First-principles data

formula & space group & system & functional & remark & result \\
\hline
non-crystalline In-Ga oxide of metal composition In:Ga = 3:1 & - & O atom (bonded to 3 In; 2.82 Å from the defect) at interstitial H (charge -1; as H on metal; nearest metals In at 1.8 Å, In at 2.1 Å, In at 2.8 Å, In at 2.9 Å and In at 3.5 Å) & HSE06 on r2SCAN geometries & such values missed their lab check; a learned potential made the glass; usually not the lowest form at this charge & nuclear quadrupole coupling constant C_Q of ¹⁷O 3.34 MHz \\
Q³ α-cristobalite SiO$_{2}$(101) surface (4.9 SiOH nm⁻²) & - & band of the rock of CH3 bonded to Si (the highest in wavenumber of 3 such; 3 modes per cell) at the reacting site before the step O-SiMe3* + AlMe2(OiPr) → O-AlMe(OiPr)* + SiMe4 (earlier: SiMe3(NMe2) binds at O-H and loses NMe2 as HNMe2), 1.6 nm² cell & PBEsol & not checked against measurements & integrated IR absorption intensity per cell, polarised along the surface normal 41 km/mol \\
3C-SiC(001)-2×1:H & - & reaction NH2(g) + H* → NH3(g) (abstraction by a radical) at a surface Si atom, 1.52 nm² cell & transition-state theory on HSE06-D3(BJ)//r2SCAN+rVV10 & r2SCAN+rVV10 missed its lab check on barriers; a higher saddle may lie on the way & log10 of the reaction rate per free site in s⁻¹ from the gas at 1 Torr and 1100 °C 4.3; log10 of the reaction rate per free site in s⁻¹ from the gas at 1 Torr and 1350 °C 4.4; log10 of the reaction rate per free site in s⁻¹ from the gas at 1 Torr and 1600 °C 4.5 \\
V_O–H complex near the a-HfO$_{2}$/a-SiO$_{2}$ interface & - & 2.0 Å into the amorphous HfO2 from interface 1 & r²SCAN & one site in one model; a metastable level in HSE06; the glass itself may hold the carrier; the passivant doesn't stay bonded at the defect; a nearby site is lower; a lower state of another sort isn't counted; the same calculation in HSE06 missed its lab check & ε(+2/+1) − E$_{VBM}$, a-HfO$_{2}$ 0.18 eV \\
BP (F-43m) with C on 1.56% of the B sites (6.7×10²⁰ cm⁻³) & - & periodic array of neutral dopants, at the undoped r2SCAN lattice, no spin-orbit coupling & TASK on r2SCAN geometries & not checked against measurements; the mass is rough, as the band is strongly mixed & ratio of doped to pristine band group velocity at the Fermi level, with supercell folding corrected for 1 \\
H$_{2}$SO$_{4}$-assisted hydrolysis of the Si–O bond in the SiO$_{2}$ cluster model Si(OSiH$_{3}$)$_{3}$-OH in aqueous solution & - & 3 further explicit waters, etchant at 1 mol/L, its parts already together, associative path & ωB97M-V/SMD//B3LYP-D4 & this method missed its lab check & effective activation Gibbs energy at 25 °C (maximum rise above the lowest preceding minimum, reactants included) 72.7 kJ/mol; lg(k/s⁻¹) per bond from Eyring theory at 25 °C and c(preassociated etchant) = 1 mol/L 0.1 \\
monoclinic ZrO$_{2}$ & - & F replacing O complexed with Ga replacing Zr, charge -1, spin 1/2, on the O site with 3 Zr at a mean 2.09 Å, about C1 symmetry, nucleus: O with 2 Zr at 2.03 to 2.06 Å and 1 Ga at 2.07 Å, 2.07 Å from the atom with the most spin & r2SCAN on HSE06 geometries & this charge is never the stable one & e²qQ/h for ¹⁷O -1.17 MHz; Voronoi spin population of the atom 0.041 electrons \\
hydroxylated monoclinic HfO$_{2}$($\bar{1}$11) surface bearing 2.3 terminal OH, 2.3 bridging OH and 2.3 H$_{2}$O per nm² & - & reaction O-H* + TiCl4 → O-TiCl3* + HCl (first ligand exchange), 1.31 nm² cell & r2SCAN+rVV10 & other bonds change too & change in zero-point energy from the adsorbed initial state to the transition state -0.06 eV; zero-point energy correction to the transition-state energy relative to the separated reactants -0.02 eV; zero-point vibrational energy (ZPVE) correction to the energy of reaction, from separated reactants to separated products -0.11 eV \\
a 5-atom Pt cluster on bare TiC(100) & - & lowest form found, unreacted with the surface & RPBE & the same calculation in r2SCAN+rVV10 missed its lab check; a larger cell may hold a lower, longer shape & average adatom–adatom binding energy per atom of the cluster, isolated-adatom reference (positive = attractive) 0.54 eV; energy cost of splitting off one atom as an isolated adatom 1.05 eV; E$_{f}$/atom, referenced to the bulk metal 0.35 eV; per-atom atomization energy of the supported cluster, to free atoms and the bare surface 4.47 eV; E_3 + E_2 − E$_{N}$ (adsorbed clusters, N the total number of atoms) 1.16 eV \\
wurtzite AlN & P63mc & Zn on Al's site next to Zr on Al's site, charge -1, spin 1/2, about Cs symmetry, nucleus: Al with 4 N at 1.86 to 1.91 Å, 3.32 Å from the atom with the most spin, mean of 2 alike & HSE06 & - & aluminum-27 nuclear quadrupole coupling eQV_zz/h -3.43 MHz; EFG asymmetry parameter η 0.66; Voronoi spin population of the atom 0.011 electrons; s contribution to the site's PAW-sphere spin magnetisation 0.001 electrons; net p-electron spin within the atom's projector augmented-wave sphere 0.003 electrons; integrated d spin density inside the atomic PAW sphere 0.002 electrons \\
ordered Mg$_{0.5}$Zn$_{0.5}$O & Pmc2$_{1}$ & interstitial N, an ordered alloy, in the growth that favours it most, with chemical potentials relative to the elements of -1.03 eV for N & r2SCAN with HSE06 band edges + a polaron self-interaction correction & a lower state may be missing; not checked against measurements & E$_{form}$ at the VBM (q = +2) 2.20 eV \\
Ni_S in free-standing monolayer 1T-SnS$_{2}$ & - & - & HSE06 & a further charge may be stable; a charge is only barely stable & preferred charge state when the Fermi level lies at the middle of the band gap 1 e; maximum stable charge state 2 e; q$_{min}$ (stable charge states) -1 e \\
perovskite CaTiO3 with 1 Na for Ca and 1 F for O in 8 formula units & - & lowest arrangement found, stress-free, space group Pm, pseudocubic axes a ≤ b ≤ c & r2SCAN+rVV10 & not checked against measurements; the perovskite cell's tilts and polarity may come from its cation order; the cell is polar, so this may be a frozen ferroelectric's response; includes local shifts around the defects & P$_{ionic}$ from formal oxidation states 12.9 μC/cm² \\
Co_Ni at the (101) twin boundary of MnP-type NiSi & - & substituting on the most compressed Ni site, one solute atom per 1.01 nm² & r²SCAN & not checked against measurements & E$_{seg}$ relative to a substitutional site in bulk NiSi (negative if bound) 0.28 eV \\
C & Fd-3m & Cl on C's site, net spin 2 μB at charge +1 and 3 μB at charge 0 & HISS + one-dimensional multiphonon theory with HSE06 coupling & the spin is unsure; from an extrapolated curve; other routes probably dominate; such values missed their lab check badly, and real capture can be far faster & direct nonradiative multiphonon electron capture cross section at T = 300 K, initial charge state +1 1.2e-22 cm² \\
2H-MoS2 & P63/mmc & Cl on S's site next to Ta on Mo's site, 2H polytype, at the measured lattice, charge 0, atom: Ta with 5 S at 2.42 to 2.43 Å and 1 Cl at 2.50 Å, part of the defect & PBEsol ΔSCF on r2SCAN geometries & such values missed their lab check, which had only other elements; the frozen core may make Ta's shifts 10 to 20% too large & Ta 4f XPS chemical shift vs. Ta on the Mo site (q = -1) 0.65 eV \\